Formula	Symmetry	Case	Method	Remark	Result
gas-phase dissociative electron attachment e⁻ + IrCp(cod) → Ir(cod)⁻ + Cp	-	cod: 1,5-cyclooctadiene	r²SCAN-D4//ωB97X-D3(BJ)	not checked against measurements	thermochemical threshold at 0 K 4.21 eV
amorphous InGaZnO4 quenched at 3 K/ps	-	O atom (bonded to 2 In, 1 Ga and 1 Zn; 3.45 Å from the defect) at an O vacancy holding one H (charge +1; as H on metal; the missing O was bonded to 1 Ga and 3 Zn; nearest metals Ga at 1.8 Å, Zn at 1.9 Å, Zn at 2.9 Å, Zn at 3.1 Å and Ga at 3.3 Å)	LAK on r²SCAN geometries	such values missed their lab check; a learned potential made the glass; includes a lasting rearrangement of the glass; the sign means little, as η is near 1	C_Q(¹⁷O) -2.07 MHz
amorphous In-Ga-O with In:Ga = 1:1	-	O atom (bonded to 3 In and 1 Ga at 1.83 to 2.58 Å), quenched sample no. 3, free of defects	HSE06 on r²SCAN geometries	such values missed their lab check; a learned potential made the glass	C_Q(¹⁷O) -3.34 MHz
amorphous Ga-Zn-O with Ga:Zn = 1:2	-	Ga atom (bonded to 4 O; 3.08 Å from the defect) at interstitial H (charge -1; as H on metal; nearest metals Zn at 1.6 Å, Zn at 1.8 Å, Ga at 2.8 Å, Ga at 2.9 Å and Ga at 3.1 Å)	r²SCAN	not checked against measurements; a learned potential made the glass; usually not the lowest form at this charge; without the cell's charged background, about 0.2 eV higher per unit of positive charge; with the core hole its sign may differ	initial-state Ga 1s core-level shift (CLS) from the mean Ga binding energy in the defect-free film 0.08 eV; Ga 1s binding energy shift without final-state effects, relative to the same atom in the absence of the defect -0.14 eV
amorphous indium gallium zinc oxide with an atomic ratio of In:Ga:Zn = 2:1:2	-	O atom (bonded to 2 Ga and 1 Zn; 3.71 Å from the defect) at an O vacancy holding one H (charge -1; as H on metal; the missing O was bonded to 1 In, 1 Ga and 1 Zn; nearest metals Ga at 1.9 Å, Zn at 1.9 Å, In at 2.2 Å, In at 3.5 Å and Ga at 3.5 Å)	HSE06 on r²SCAN geometries	such values missed their lab check; a learned potential made the glass; it may ionize in a larger cell; metals trap two of the electrons, and in HSE06 such forms are almost never as stable as charge +1	C_Q(¹⁷O) 4.31 MHz
removal of CO from gaseous RhH(CO)3 to leave RhH(CO)2	-	-	ωB97M-V//ωB97X-D3(BJ)	not checked against measurements	0 K bond dissociation energy 1.39 eV
wurtzite GaN	-	defect pair of a gallium-site vacancy and a nitrogen-site vacancy, spin-polarized, total moment 1 μB at charge state -1 and 0 μB at charge state -2	DD-r²SCAN	such values missed their lab check	PL FWHM (0 K, electron capture, initial charge -1) 0.43 eV; 0 K emission peak width (FWHM) for capture of a VBM hole by the -2 charge state 0.38 eV
α-cristobalite SiO2(101) slab with single (Q3) silanols at a coverage of 4.9 nm⁻²	-	Ti atom (in Cl3H2HfO3Ti; bonded to 2 O and 3 Cl) of the adsorbed product of the step Hf-O-H* + TiCl4 → Hf-O-TiCl3* + HCl (earlier: HfCl4 binds at O-H and loses Cl as HCl, then H2O replaces the grafted group's Cl with OH, releasing HCl (three times)), areal coverage of 0.61 per square nanometer	HSE06 ΔSCF on r²SCAN+rVV10 geometries	not checked against measurements; the product may have lower forms; less sure for a transition metal in a compound	Ti 2p3/2 chemical shift referenced to the titanium atom bonded to 4 Cl in the free TiCl4 molecule -0.96 eV
near-surface diffusion of atomic O into the Ru(0001) slab	-	O coverage 1.7 × 10¹⁴ cm⁻², on-surface → subsurface (to 2.15 Å depth), lowest-energy site for each	BEEF-vdW + harmonic transition-state theory on rescaled rev-vdW-DF2 geometries and vibrations	-	log₁₀(k/s⁻¹) at 200 °C -28.8; log₁₀(k/s⁻¹) at 300 °C -21.5; log₁₀(k/s⁻¹) at 400 °C -16.4
Ba2NiSi3	P-62m	crystal structure from r2SCAN	r²SCAN + Boltzmann transport with a constant mean free path	not checked against measurements	transverse orbital magnetoresistance Δρ/ρ at Bλ = 100 T nm (averaged over three axes) 2.6 %; transverse orbital magnetoresistance Δρ/ρ at Bλ = 1000 T nm (averaged over three axes) 99 %; orbital Δρ∥/ρ0 averaged over three axes at Bℓ = 100 T·nm 1.1 %; orbital Δρ∥/ρ0 averaged over three axes at Bℓ = 1000 T·nm 29 %
ordered Sc0.125Al0.875N	Cm	silicon interstitial defect, alloy with ordered site occupancies	HSE06	a lower state may be missing; the guest may have taken a host atom's site; a charge may not be stable; the host's gap may be too narrow; this method missed its lab check	transition level ε(3+/4+) measured from the VBM 2.42 eV; transition level ε(3+/4+) measured down from the CBM 2.95 eV; transition level ε(2+/3+) measured from the VBM 2.62 eV; transition level ε(2+/3+) measured down from the CBM 2.75 eV
[AuBr(H2O)3]2+ (solvent: water)	-	SP-4 geometry, singlet spin state	ωB97M-V/SMD//B3LYP-D4 with no outer waters	-	HOMO energy level (E_HOMO) -11.135 eV; E_LUMO (possibly a diffuse state) -3.207 eV; continuum solvation energy -1053.1 kJ mol⁻¹; dipole moment in the center-of-mass frame 15.88 D
IrSi	Pnma	randomly placed Ir atoms on Si sites, defect-to-lattice-site ratio 6.0:100, corresponding to 12% of the silicon positions	GGA-PBEsol	a cell changed shape, which a film might not allow	typical dNN(Si–Si) 2.72 Å; typical interatomic distance from silicon to the closest iridium atom 2.39 Å; typical dNN(Ir–Ir) 2.65 Å
two-atom system of uncharged Co and Rb in free space	-	lowest-energy state found, separate α and β spatial orbitals	scalar-relativistic r²SCAN	-	⟨S²⟩ at 2 Å 2.06; ⟨S²⟩ at 2.2 Å 2.05; ⟨S²⟩ at 2.4 Å 2.04
oxygen vacancy (V_O) close to the interface between amorphous HfO2 and amorphous InGaZn4O7	-	distance to interface 2 = 0.8 Å, in a-HfO2, Hf coordination number 3	TASK	one site in one model; shallow levels aren't counted; the defect moves or rebonds away from this site; a lower structure may be missing	q for E_VBM ≤ EF ≤ E_CBM in a-InGaZn4O7 2 e
interstitial H in amorphous In-Zn oxide (In:Zn = 2:1)	-	mean over sites	HISS	a learned potential made the glass; leaves out levels buried in the valence band, so may be too shallow; some of its traps are shallow in r2SCAN, and may ionise in a larger cell	occupied Kohn–Sham level of H with respect to the conduction-band bottom at charge -1 -2.36 eV
diamond (C)	-	magnesium interstitial defect, charge +2, defect conc. 1E20 cm-3, w/o free-carrier scattering	HSE06 (partly with r²SCAN force constants) + T-matrix and Boltzmann transport	the same calculation in r2SCAN missed its lab check on dopants that give free carriers; from a small supercell, whose images affect the defect strongly	average defect scattering rate of 4 THz phonons from the force-constant difference alone 0.73 ns⁻¹; average defect scattering rate of 6 THz phonons from the force-constant difference alone 4.2 ns⁻¹; average defect scattering rate of 8 THz phonons from the force-constant difference alone 16 ns⁻¹; average defect scattering rate of 12 THz phonons from the force-constant difference alone 96 ns⁻¹; average defect scattering rate of 16 THz phonons from the force-constant difference alone 160 ns⁻¹; average defect scattering rate of 24 THz phonons from the force-constant difference alone 270 ns⁻¹
second transition state in the aqueous cleavage of the Si-H bond of Si(GeH3)2(SiH3)-H (a cluster model of SiGe) by HF	-	3 further explicit waters, etchant at 1 mol/L, associative path; at this point: Si-H breaks and H transfer	ωB97M-V/SMD//B3LYP-D4	-	bond order (Wiberg) of the Si–H linkage to the departing fragment 0.37; IAO atomic charge at the Si centre 0.52 e; IAO charge on the leaving H -0.31 e
wurtzite Al0.75Sc0.25N doped with 16.7% In on the cation sites	-	unstressed, disorder represented by a single Al28Sc12In8N48 quasirandom cell	r²SCAN+rVV10	-	volume per cation 24.03 Å^3; axial ratio 1.570; mean u parameter 0.3875
NiSi	Pnma	free-standing 0.6 nm diameter [010] nanowire, 8-atom Ni4Si4 repeat unit, axial transport at 300 K	RPBE on rescaled r²SCAN geometries	not checked against measurements	G_ball 3.87 G₀; ballistic conductance per unit area 1.02 ×10¹⁵ S/m²; (G_bal/A)/(G_bal/A)_bulk 1.81; electrical conductivity normalized to the bulk value for the same constant relaxation time 0.927
Si-I	-	defect pair of aluminum on a lattice site and a monovacancy, spin-polarized, total moment 1 μB at charge state 0 and 2 μB at charge state -1	HISS	the spin is unsure; such values missed their lab check	PL FWHM (0 K, electron capture, initial charge 0) 0.11 eV; 0 K emission peak width (FWHM) for capture of a VBM hole by the -1 charge state 0.08 eV
fragmentation of CdI into cadmium and iodine atoms in the vapor phase	-	-	B2GP-PLYP-D3(BJ)//ωB97X-D3(BJ)	not checked against measurements	0 K bond dissociation energy 0.98 eV
amorphous indium gallium zinc oxide with an atomic ratio of In:Ga:Zn = 10:1:1	-	In atom (neighbours O at 2.12, 2.15, 2.16, 2.22, 2.38 and 2.63 Å; nearest metal Ga at 3.00 Å; 2.86 Å from the defect) at an O vacancy (charge +2; the missing O was bonded to 3 In; nearest metals In at 2.4 Å, In at 2.6 Å, In at 2.9 Å, In at 2.9 Å and Zn at 3.2 Å)	r²SCAN	such values missed their lab check, which had only other elements; a learned potential made the glass; the sign means little, as η is near 1	C_Q (e²qQ/h) of ¹¹⁵In -195 MHz; electric field gradient asymmetry parameter 0.92
the reaction CH3OH* → CH3O* + H* on Mo(110) precovered with 2.7 CH2CHCH2 per nm²	-	1.12 nm² cell	optB88-vdW//rev-vdW-DF2	the same calculation in rev-vdW-DF2 missed its lab check on clean surfaces' barriers	energy barrier for the surface reaction from the adsorbed initial state 0.29 eV; reverse reaction barrier with respect to separately adsorbed products 1.89 eV; transition-state energy relative to that on the clean surface, both referenced to the gas phase 0.18 eV
bixbyite In2O3	Ia-3	iron atom occupying an indium lattice site, charge +2, spin 3/2, on the In site with 6 O at a mean 2.18 Å, about S6 symmetry, nucleus: In with 6 O at 2.17 to 2.23 Å, 5.07 Å from the atom with the most spin, mean of 6 alike	r²SCAN on HSE06 geometries	-	CQ(¹¹⁵In) 149 MHz; site spin magnetisation (Voronoi-cell integration) 0.000 electrons
H_i defect in amorphous In-Ga-Zn oxide, cation ratio In:Ga:Zn = 5:1:6	-	sample #7, 162 atoms	r²SCAN	a learned potential made the glass; not checked against measurements; the RPA puts such levels lower in energy; the trap may ionise in a larger cell	thermodynamic (+1/-1) level measured downwards from the conduction band minimum, with the site optimized separately for each charge state -0.73 eV
amorphous Si3N4 surface with 4.3 NH2 nm⁻² and 4.3 NH nm⁻²	-	inhibitor layer of (3-aminopropyl)triethoxysilane (bound by APTES → SiC9H22NO3* + H*, opening a bond of the surface), A = 1.16 nm², θ = 0.9 molecules nm⁻²	r²SCAN+rVV10	one patch of a glass that a learned potential made; sensitive to the site; the slab has a lower form; this layer may not form	van der Waals surface coverage 0.55; diameter of the largest pinhole in the layer 5.6 Å; mean thickness of the molecular layer, from the surface to each molecule's top atom 7.1 Å
gas-phase reaction Zn(OMe)2 + H2S → Zn(OMe)(SH) + MeOH	-	-	ωB97M-V//PBE0-D3(BJ)	not checked against measurements; the reactants first form a complex; the barrier from the reactants' complex may be much higher	HTS − ΣH(separated reactants) at 298 K, one step -18.5 kJ mol⁻¹; one-step free-energy barrier at T = 298 K and p = 1 bar, measured from the isolated reactants 23 kJ mol⁻¹; one-step free-energy barrier at T = 500 K and p = 1 bar, measured from the isolated reactants 52 kJ mol⁻¹; one-step free-energy barrier at T = 700 K and p = 1 bar, measured from the isolated reactants 82 kJ mol⁻¹
Mg-doped antipolar orthorhombic Pbca ZrO2 with 3.12% Mg on the cation sites and 1.56% charge-compensating O vacancies on the O sites	-	unstressed, disorder represented by a single Zr31MgO63 quasirandom cell	GGA-PBEsol	not checked against measurements	total energy difference with respect to the polar Pca2_1 polymorph -8.2 meV per formula unit
Co-for-Cu substitution at the Σ5 (310)[001] STGB of θ-CuAl2	-	Γ = 1/0.91 atoms/nm²	r²SCAN	not checked against measurements	E_seg at the most stable segregation site, relative to a substitutional site in bulk CuAl2 (negative if bound) -0.09 eV
gas-phase reaction Se(NMe2)2 + H2O → Se(NMe2)(OH) + HNMe2	-	-	CCSD(T)//ωB97M-V	not checked against measurements; the barrier from the reactants' complex may be much higher	HTS − ΣH(separated reactants) at 298 K, one step 148.1 kJ mol⁻¹
wurtzite AlN in which Ca replaces 4.17% of the cations and O replaces 4.17% of the anions	-	zero stress, single Al46Ca2N46O2 SQS, monodomain state	HSE06	the same calculation in r2SCAN+rVV10 missed its lab check	d33 6.4 pm/V; d31 -2.6 pm/V; d15 -3.0 pm/V; d33,f (clamped film, along c) 4.69 pm/V